Simulation summary

crystal  case  theory  remark  result
F on an interstitial site at the C54-TiSi₂(111)/Si(001) interface  areal density 1.12 × 10¹⁴ cm⁻²  HSE06  another sort of site lies lower; an idealized interface; the same calculation in r2SCAN failed its lab check  energy relative to the main interface site (as an interstitial, in the interior of Si) 2.02 eV; energy relative to the main interface site (as an interstitial, in the interface) 0.00 eV; energy relative to the main interface site (as an interstitial, in the interior of C54-TiSi2) 3.46 eV
substitutional Al impurity (Ge or Si site) at the Si₀.₅Ge₀.₅-on-Si(111) interface  areal density 1.95 × 10¹⁴ cm⁻²  r2SCAN  the alloy is an ordered stand-in  energy relative to the main interface site (in place of Si, in the second atomic layer of Si0.5Ge0.5) 0.00 eV; energy relative to the main interface site (in place of Ge, in the interior of Si0.5Ge0.5) -0.02 eV; energy relative to the main interface site (in place of Si, in the interior of Si0.5Ge0.5) -0.05 eV
Li in an interfacial interstitial site of the Si₀.₅Ge₀.₅/Si(001) heterostructure  areal density 1.69 × 10¹⁴ cm⁻²  r2SCAN  the alloy is an ordered stand-in  energy relative to the main interface site (as an interstitial, in the interior of Si) 0.05 eV; energy relative to the main interface site (as an interstitial, in the interface) 0.00 eV; energy relative to the main interface site (as an interstitial, in the interior of Si0.5Ge0.5) 0.01 eV
Si impurity on the Ga site at the interface between TiN(111) and GaN(10-10)  areal density 3.03 × 10¹⁴ cm⁻²  r2SCAN  another sort of site lies lower; a lone dopant may differ; an idealized interface; this method failed its lab check on Si and Ge  energy relative to the main interface site (in place of Ga, in the interior of GaN) 2.14 eV; energy relative to the main interface site (in place of Ga, in the sixth atomic layer of GaN) 1.77 eV; energy relative to the main interface site (in place of Ga, in the third atomic layer of GaN) 1.14 eV; energy relative to the main interface site (in place of Ga, in the second atomic layer of GaN) 0.00 eV; energy relative to the main interface site (in place of Ga, in the first atomic layer of GaN) 0.25 eV; energy relative to the main interface site (in place of Ti, in the first atomic layer of TiN) -0.21 eV
Pt(001)/GaN(0001) interface with P on the N site  areal density 1.42 × 10¹⁴ cm⁻²  r2SCAN  a lone dopant may differ; an idealized interface; this method failed its lab check on Si and Ge  energy relative to the main interface site (in place of N, in the interior of GaN) 1.76 eV; energy relative to the main interface site (in place of N, in the sixth atomic layer of GaN) 1.74 eV; energy relative to the main interface site (in place of N, in the fourth atomic layer of GaN) 1.67 eV; energy relative to the main interface site (in place of N, in the second atomic layer of GaN) 0.20 eV; energy relative to the main interface site (in place of N, in the interface) 0.00 eV
Pd(001)/GaAs(001) interface with Be on the Ga site  areal density 1.56 × 10¹⁴ cm⁻²  HSE06  a nearly equal site gives another shift; a lone dopant may differ; an idealized interface; the same calculation in r2SCAN failed its lab check on Si and Ge  energy relative to the main interface site (in place of Ga, in the interior of GaAs) 0.62 eV; energy relative to the main interface site (in place of Ga, in the third atomic layer of GaAs) 0.06 eV; energy relative to the main interface site (in place of Ga, in the first atomic layer of GaAs) 0.00 eV
Te replacing As at the interface between Al₀.₂₅Ga₀.₇₅As and the GaAs(001) substrate  areal density 1.56 × 10¹⁴ cm⁻²  r2SCAN  -  energy relative to the main interface site (in place of As, in the interior of GaAs) 0.00 eV; energy relative to the main interface site (in place of As, in the eighth atomic layer of GaAs) 0.00 eV; energy relative to the main interface site (in place of As, in the fourth atomic layer of GaAs) 0.00 eV; energy relative to the main interface site (in place of As, in the second atomic layer of GaAs) 0.00 eV; energy relative to the main interface site (in place of As, in the first atomic layer of Al0.25Ga0.75As) 0.02 eV; energy relative to the main interface site (in place of As, in the interior of Al0.25Ga0.75As) 0.01 eV
PtSi(110) contact on Si₀.₅Ge₀.₅(111) with Al at the Ge or Si site of the interface  areal density 1.25 × 10¹⁴ cm⁻²  r2SCAN  an idealized interface; this method failed its lab check  energy relative to the main interface site (in place of Si, in the fourth atomic layer of PtSi) 0.00 eV; energy relative to the main interface site (in place of Si, in the interior of PtSi) -0.09 eV
P in place of As at the interface of In0.5Al0.5As on In0.5Ga0.5As(001)  1.44×10¹⁴ per cm²  HSE06  -  energy relative to the main interface site (in place of As, in the interior of In0.5Ga0.5As) 0.06 eV; energy relative to the main interface site (in place of As, in the first atomic layer of In0.5Ga0.5As) 0.03 eV; energy relative to the main interface site (in place of As, in the second atomic layer of In0.5Al0.5As) 0.00 eV; energy relative to the main interface site (in place of As, in the interior of In0.5Al0.5As) 0.00 eV
SiO₂/Si(001):Al_Si, interface site, abrupt model  areal density 1.69 × 10¹⁴ cm⁻²  HSE06  energies inside the insulator are largely the cost of charging the slab; an idealized interface; this method failed its lab check  energy relative to the main interface site (in place of Si, in the interior of Si) 1.17 eV; energy relative to the main interface site (in place of Si, in the first atomic layer of Si) 0.00 eV
C in place of P at the interface of Au(001) on InP(001)  1.43×10¹⁴ per cm²  HSE06  a lone dopant may differ; an idealized interface; the same calculation in r2SCAN failed its lab check on Si and Ge  energy relative to the main interface site (in place of P, in the interior of InP) 0.75 eV; energy relative to the main interface site (in place of P, in the fourth atomic layer of InP) 0.20 eV; energy relative to the main interface site (in place of P, in the second atomic layer of InP) 0.00 eV
selenium replacing silicon at the interface between NiSi₂(001) and Si(001)  areal density 1.69 × 10¹⁴ cm⁻²  r2SCAN  a lone dopant may differ; an idealized interface; this method failed its lab check  energy relative to the main interface site (in place of Si, in the interior of NiSi2) 0.72 eV